| Formula | Case | Theory | Remark | Vertical ionization potential [eV] |
|---|---|---|---|---|
| gaseous MoF4(OH) | name: tetrafluoro(hydroxo)molybdenum | CCSD(T)//ωB97X-D3(BJ) | not checked against measurements; a large triples correction | 10.03 |